Simulation summary

NbBr2Cl2 (space group Cm) / r2SCAN+D4 / Fröhlich polaron coupling constant αe of conduction-band electrons: 2.67 / electron Fröhlich polaron binding energy E_pol: 70.5 meV / dimensionless Fröhlich parameter α (holes): 6.06 / static dielectric constant used in the polaron calculation: 7.0 / average LO phonon energy: 25 meV